Calculated properties

[r2SCAN] polar orthorhombic (Pca21) ZrO2 with Sn on 6.25% of the cation sites, clamped to the polar phase's (111) plane at +2% biaxial strain, in its own lowest orientation, one quasi-random Zr30Sn2O64 cell (remark: not checked against measurements): shortest cell edge in the pseudocubic setting = 5.103 Å, intermediate axis length of the pseudocubic unit cell = 5.126 Å, largest of the three pseudocubic cell lengths = 5.361 Å
[CCSD(T)//ωB97X-D3(BJ)] gas-phase dissociative ionization e⁻ + Hf(NMe2)(OH)3 → Hf(NMe2)(OH)2 + OH⁺ + 2 e⁻ (remark: not checked against measurements): reaction threshold energy from thermochemistry at 0 K = 18.56 eV
[r2SCAN] amorphous indium gallium zinc oxide with an atomic ratio of In:Ga:Zn = 1:4:1, O atom (bonded to 1 In, 1 Ga and 1 Zn; 3.58 Å from the defect) at interstitial H (charge -1; as a hydroxyl; nearest metals Ga at 2.5 Å, Zn at 2.5 Å, Ga at 2.5 Å, Ga at 2.5 Å and Ga at 2.7 Å) (remark: not checked against measurements; a learned potential made the glass; metals trap two of the electrons, and in HSE06 such forms are almost never as stable as charge +1; includes a lasting rearrangement of the glass; without the cell's charged background, about 0.2 eV higher per unit of positive charge; with the core hole its sign may differ): initial-state O 1s core-level shift (CLS) from the mean O binding energy in the defect-free film = -0.31 eV, defect-induced initial-state shift in the O 1s binding energy of the same atom = -0.23 eV
[HSE06] m-zirconia, nitrogen at the oxygen position neighboring lanthanum at the zirconium position, charge-state-specific ground-state geometry (remark: the supercell may bias an open shell's anisotropy; not checked against measurements): formation energy change ΔE_form at the VBM for defect charge +1 and a -1.5% hydrostatic change in cell volume = 300 meV, formation energy change ΔE_form at the VBM for defect charge +1 and a +1.5% hydrostatic change in cell volume = -308 meV, E_form(ε_biax = -2%) − E_form(ε_biax = 0), (001) plane, q = +1, E_F = E_V = 474 meV, E_form(ε_biax = +2%) − E_form(ε_biax = 0), (001) plane, q = +1, E_F = E_V = -621 meV, strain-induced shift in formation energy for charge state q = +1 with E_F at the valence band maximum, uniaxial stress along [100], ε = -1% = 122 meV, strain-induced shift in formation energy for charge state q = +1 with E_F at the valence band maximum, uniaxial stress along [100], ε = +1% = -129 meV
[PBEsol ΔSCF on r2SCAN+rVV10 geometries] hydroxylated wurtzite ZnO(10-10), with 3.0 terminal OH, 3.0 bridging OH and 3.0 H2O per nm², surface Zn atom (bonded to 3 O, and to Cl of the adsorbate; 1.6 Å below the adsorbate-free surface's top heavy atom) beside reacted SiMe3Cl (split into C3H10OSi (with OH from the slab, with no bond to the surface) and Cl (on Zn)), coverage 0.75 per nm² (remark: its lab check passed, but had no case like this; other products may be lower): ΔBE(Zn 2p3/2) vs. the substrate peak = 0.58 eV
[RPBE//rev-vdW-DF2] reaction Ir(C2H4)2(Cp)* → Ir(C2H4)2* + (Cp)* on Ir(100) (remark: DFT didn't follow the whole path): intrinsic activation energy of the surface step, from the adsorbed reactant = 0.18 eV, transition-state level on the energy profile, with the gas-phase reactant as zero = 0.27 eV
[r2SCAN] silicon (Si) in No. 227, interstitial platinum atom at the Frank partial dislocation bounding an extrinsic stacking fault, Burgers vector 1/3⟨111⟩, line along ⟨110⟩, fault plane (111), core structure: 5/7 ring, with every atom fourfold, one defect per 15.4 Å of line: shortest interatomic distance from Pt in the bulk crystal (charge state 0) = 2.40 Å, Löwdin charge of Pt in the bulk, charge state 0 = 0.32 e, defect-induced volume change upon relaxation in the bulk, charge 0 = 14.0 Å3
[HSE06] Zn2SnO4 in P4122, Re on Sn's site: ZPL energy for hole capture by the +1 charge state = 1.69 eV, d_FC (hole capture, initial charge state +1) = 0.94 eV, mean phonon energy of the q → q + 1 hole-capture transition with q = +1 = 66 meV, lower bound on the Huang–Rhys factor S for hole capture in charge state +1 = 14.2, classical NMP hole-capture barrier (initial charge state +1) = 0.15 eV, vertical emission energy for radiative hole capture by the +1 state = 0.75 eV
[HSE06] theta-alumina, silicon at the aluminum position neighboring silicon at the aluminum position, charge +1, spin 1/2, on the Al site with 4 O at a mean 1.77 Å and the Al site with 4 O at a mean 1.77 Å, about Cs symmetry, nucleus: Al with 6 O at 1.85 to 1.99 Å, 3.28 Å from the atom with the most spin, mean of 2 alike (remark: this charge is never the stable one): ²⁷Al quadrupolar coupling constant = 4.21 MHz, EFG asymmetry parameter η = 0.11, spin-up minus spin-down electron count in the atom's Voronoi cell = 0.008 electrons, PAW-sphere s spin population of the atom = 0.003 electrons, site-projected net spin of p character (PAW sphere) = 0.003 electrons, d contribution to the site's PAW-sphere spin magnetisation = 0.001 electrons
[LAK on r2SCAN geometries] amorphous Ga-Zn oxide (Ga:Zn = 1:5), O atom (bonded to 4 Zn; 3.09 Å from the defect) at interstitial H (charge -1; as H on metal; nearest metals Zn at 1.6 Å, Ga at 2.6 Å, Zn at 2.7 Å, Zn at 3.0 Å and Ga at 3.0 Å) (remark: such values missed their lab check; a learned potential made the glass; usually not the lowest form at this charge; includes a lasting rearrangement of the glass; the sign means little, as η is near 1): ¹⁷O quadrupolar coupling constant C_Q = 1.27 MHz
[r2SCAN+rVV10] clean bixbyite Y2O3(111), reaction Y* + In(CH3)3(g) → [1 In in Y's place]* + Y(CH3)3(g) at a top Y atom (originally bonded to 5 O), A = 1.94 nm² per surface cell (remark: not checked against measurements): reaction energy of the conversion = 5.08 eV
[HSE06 on r2SCAN geometries] gallium zinc oxide (amorphous, 5 Ga per 1 Zn), O atom (bonded to 3 Ga; to 4 Ga without the defect; 2.93 Å from the defect) at an O vacancy with one H 2.1 Å away (charge -1; as H on metal; the missing O was bonded to 3 Ga; the metals nearest to the vacant site are Ga at 1.5 Å, Ga at 1.7 Å, Ga at 2.5 Å, Ga at 3.5 Å and Zn at 3.5 Å) (remark: such values missed their lab check; a learned potential made the glass; metals trap two of the electrons): ¹⁷O quadrupolar coupling constant C_Q = 4.07 MHz
[harmonic transition-state theory on optB88-vdW//rev-vdW-DF2] Co(CO)3(NO)* dissociation to Co(CO)3* and NO* on the Si-terminated CoSi2(111) surface at a precoverage of 8.1 H nm⁻², lateral cell area: 1.12 nm² (remark: the same calculation in rev-vdW-DF2 missed its lab check on clean surfaces' barriers; counts from the reactant's rearranged layer; the top may be too high, as its layer is in a higher form than the reactant's; any barrier to entering the layer is left out; DFT didn't follow the whole path; may be too fast, as any rise to the separated fragments isn't counted): log10 of the reactive uptake coefficient at 300 °C, excluding site blocking by the layer = -3.8
[RPBE//rev-vdW-DF2] reaction NiCl2* + Si* → NiCl* + SiCl* on Ni/Si-terminated NiSi(111) precovered with 2.6 Si per nm², lateral cell area: 1.16 nm²: change in transition-state energy from the clean surface, with both energies relative to the gas = 1.28 eV
[r2SCAN+rVV10] Ru(0001) surface with a 1/4 ML p(2×2) oxygen adlayer in hcp hollow sites, surface Ru atom (bonded to O and 9 Ru, and to Cl of the adsorbate; 1.1 Å below the adsorbate-free surface's top heavy atom; one of 4 alike) beside reacted SiMeCl3 (split into CH3ClSi (on O and Ru) and 2 × Cl (on Ru)), at a coverage of 0.99/nm² (remark: other products may be lower): d(Ru–O) = 2.03 Å, d_min(Ru–Ru) = 2.58 Å, maximum bond distance r_max(Ru–Ru) = 2.82 Å, Ru–Cl(ads) bond length = 2.48 Å
[rev-vdW-DF2] clean Mo(110), band of the antisymmetric C-H stretch of CH3 bonded to N (2 modes per cell) at the reacting site before the step NMe2* + H* → HNMe2 (earlier: HNMe2 dissociates at a bond to H), A_cell = 1.1 nm²: average length of the stretching bonds = 1.108 Å